ordered Sn<sub>0.5</sub>Si<sub>0.25</sub>Ge<sub>0.25</sub>O<sub>2</sub> [Pmmm] (-0.5% biaxial strain parallel to (001)) was studied in DFT-PBEsol, where its hole mass (harmonic mean over directions) equals 1.695 m_e, its energy relative to the unstrained cell equals 1.085 meV/atom and its mean in-plane stress, positive in tension equals -3.078 GPa.

Within DFT-PBE, PbFCl-type BaFI ([110] axis strained uniaxially by -0.75%) (remark: doubtful) is found to have a hole mass (harmonic mean over directions) of 1.007 m_e.

ordered Ge<sub>0.5</sub>Sn<sub>0.5</sub>Si<sub>2</sub>N<sub>4</sub> [P1] ([100] axis strained uniaxially by +2.4%) was studied in GFN1-xTB (tight binding) (remark: doubtful), where its hole mass (harmonic mean over directions) equals 2.964 m_e.

K<sub>2</sub>PO<sub>3</sub>F (potassium monofluorophosphate) [Pnma] ([100] axis strained uniaxially by +2.4%) was studied in DFT-PBEsol (remark: doubtful), where its hole mass (harmonic mean over directions) equals 3.751 m_e.

ordered Ba<sub>0.5</sub>Ca<sub>0.5</sub>ReH<sub>9</sub> [P-3m1] ([0001] axis strained uniaxially by +2.4%) was studied in DFT-PBE, where its hole mass (harmonic mean over directions) equals 0.679 m_e, its energy relative to the unstrained cell equals 0.779 meV/atom and its uniaxial stress, positive in tension equals 1.596 GPa.

SnPb<sub>2</sub>I<sub>6</sub> [P3m1] ((0001) in-plane biaxial strain of +4.5%, no out-of-plane cell relaxation) was studied in MS2, where its hole mass (harmonic mean over directions) equals 2.041 m_e.

CdZnSSe [P3m1] (+3% biaxial strain in the (11-20) plane, other dimensions held) was studied in GLLB-SC, where its hole mass (harmonic mean over directions) equals 0.396 m_e.

Within r²SCAN+D3(BJ), ordered Hf<sub>0.75</sub>Zr<sub>0.25</sub>S<sub>1.25</sub>Se<sub>0.75</sub> [Cm] (+0.5% biaxial strain parallel to (100)) is found to have a hole mass (harmonic mean over directions) of 0.309 m_e, an energy relative to the unstrained cell of 0.571 meV/atom and a mean in-plane stress, positive in tension of 0.783 GPa.

Within DFT-r2SCAN, TaN (tantalum nitride) [I4<sub>1</sub>md] ((001) in-plane biaxial strain of +2%, no out-of-plane cell relaxation) is found to have a hole mass (harmonic mean over directions) of 0.201 m_e, an energy relative to the unstrained cell of 24.00 meV/atom and a mean in-plane stress, positive in tension of 17.07 GPa.

Within optB88-vdW, ordered Hf<sub>0.25</sub>Ti<sub>0.75</sub>O<sub>2</sub> [C2/m] ([100]–[010] shear strain: +1.5%) is found to have a hole mass (harmonic mean over directions) of 2.464 m_e, an energy relative to the unstrained cell of 0.882 meV/atom and a shear stress of 1.704 GPa.

Within DFT-PBEsol, Ti<sub>2</sub>La<sub>3</sub>N<sub>3</sub>O<sub>4</sub> [I-4m2] ([001] axis strained uniaxially by -1%) is found to have a hole mass (harmonic mean over directions) of 0.536 m_e, an energy relative to the unstrained cell of 0.940 meV/atom and a uniaxial stress, positive in tension of -2.215 GPa.

BrF<sub>3</sub> (bromine trifluoride) [Cmc2<sub>1</sub>] was studied in r²SCAN+D3(BJ), where its hole mass (harmonic mean over directions) equals 1.798 m_e.

ordered PbTi<sub>0.5</sub>Hf<sub>0.5</sub>O<sub>3</sub> [Pmm2] (-2% biaxial strain parallel to (001)) was studied in optB88-vdW (remark: doubtful), where its hole mass (harmonic mean over directions) equals 0.507 m_e.

GaAlP2 [P-4m2] (on the lattice of InAlP2) was studied in LDA (VWN), where its hole mass (harmonic mean over directions) equals 0.190 m_e.

PbSi<sub>2</sub>N<sub>4</sub> [I-42d] was studied in DFT-PBEsol (remark: doubtful), where its hole mass (harmonic mean over directions) equals 2.089 m_e.

Within RPBE, rock-salt rubidium iodide is found to have a hole mass (harmonic mean over directions) of 1.473 m_e.